Calculated properties

formula	space group	system	method	remark	result
SrAs2O6	P63/mcm	at 300 K	r2SCAN meta-GGA	-	lattice thermal conductivity 15 W/(m K); isotopically pure lattice thermal conductivity 15 W/(m K); lattice thermal conductivity in 100 nm grains 9.6 W/(m K); lattice thermal diffusivity 6.5 mm²/s; isochoric heat capacity 2.33 MJ/(m³ K); heat capacity weighted anharmonic linewidth percent of frequency 0.91
orthorhombic Na2CuP	Cmcm, orthorhombic	at 300 K	r2SCAN meta-GGA	-	lattice thermal conductivity (a) 2.8 W/(m K); lattice thermal conductivity (b) 2.5 W/(m K); lattice thermal conductivity (c) 3.9 W/(m K)
monoclinic La2Zr2O7	C2/m, monoclinic	at 600 K	r2SCAN meta-GGA	-	lattice thermal conductivity 2.6 W/(m K); isotopically pure lattice thermal conductivity 2.6 W/(m K); lattice thermal conductivity in 100 nm grains 2.2 W/(m K); lattice thermal diffusivity 1.2 mm²/s; isochoric heat capacity 2.14 MJ/(m³ K); heat capacity weighted anharmonic linewidth percent of frequency 6.5
LiInF4	Pbcn	at 300 K	r2SCAN meta-GGA	-	lattice thermal conductivity 3.2 W/(m K); isotopically pure lattice thermal conductivity 3.2 W/(m K); lattice thermal conductivity in 100 nm grains 2.7 W/(m K); lattice thermal diffusivity 1.1 mm²/s; isochoric heat capacity 3.00 MJ/(m³ K); heat capacity weighted anharmonic linewidth percent of frequency 3.5
monoclinic CoTeSe2	P2_1/m, monoclinic	at 300 K	r2SCAN+rVV10	metallic, and in good metals electrons carry most of the heat; the lattice part leaves out scattering by electrons, so may be too high	lattice thermal conductivity (a) 1.3 W/(m K); lattice thermal conductivity (b) 2.8 W/(m K); lattice thermal conductivity (c) 0.60 W/(m K)
Zr5Si4	P41212	at 600 K	r2SCAN meta-GGA	metallic, and in good metals electrons carry most of the heat; by r2SCAN, their part is 8.9 W/(m K) at 300 K; the lattice part leaves out scattering by electrons, so may be too high	lattice thermal conductivity 3.7 W/(m K); isotopically pure lattice thermal conductivity 3.7 W/(m K); lattice thermal conductivity in 100 nm grains 2.5 W/(m K); lattice thermal diffusivity 1.7 mm²/s; isochoric heat capacity 2.17 MJ/(m³ K); heat capacity weighted anharmonic linewidth percent of frequency 1.6
tetragonal CuBe2GaS4	I-42m, tetragonal	at 600 K	r2SCAN meta-GGA	-	lattice thermal conductivity 8.4 W/(m K); isotopically pure lattice thermal conductivity 8.4 W/(m K); lattice thermal conductivity in 100 nm grains 4.9 W/(m K); lattice thermal diffusivity 3.5 mm²/s; isochoric heat capacity 2.39 MJ/(m³ K); heat capacity weighted anharmonic linewidth percent of frequency 2.0
monoclinic Cu2Ga2SeS3	C2, monoclinic	at 300 K	r2SCAN meta-GGA	-	lattice thermal conductivity (a) 9.3 W/(m K); lattice thermal conductivity (b) 8.4 W/(m K); lattice thermal conductivity (c) 9.3 W/(m K)
monoclinic CoTeO4	P2/m, monoclinic	at 300 K	r2SCAN+U+rVV10	-	lattice thermal conductivity 14 W/(m K); isotopically pure lattice thermal conductivity 15 W/(m K); lattice thermal conductivity in 100 nm grains 9.4 W/(m K); lattice thermal diffusivity 5.7 mm²/s; isochoric heat capacity 2.55 MJ/(m³ K); heat capacity weighted anharmonic linewidth percent of frequency 1.8
trigonal Ba3Sc2MoO9	P-3m1, trigonal	at 600 K	r2SCAN meta-GGA	-	lattice thermal conductivity 2.7 W/(m K); isotopically pure lattice thermal conductivity 2.7 W/(m K); lattice thermal conductivity in 100 nm grains 2.3 W/(m K); lattice thermal diffusivity 0.95 mm²/s; isochoric heat capacity 2.80 MJ/(m³ K); heat capacity weighted anharmonic linewidth percent of frequency 5.2
hexagonal Zn4InGaO7	P6_3/mmc, hexagonal	at 300 K	r2SCAN meta-GGA	-	lattice thermal conductivity (a) 28 W/(m K); lattice thermal conductivity (b) 28 W/(m K); lattice thermal conductivity (c) 15 W/(m K)
rhombohedral MgCdTeSe	R3m, rhombohedral	at 300 K	r2SCAN+rVV10	-	lattice thermal conductivity (a) 7.0 W/(m K); lattice thermal conductivity (b) 7.0 W/(m K); lattice thermal conductivity (c) 5.6 W/(m K)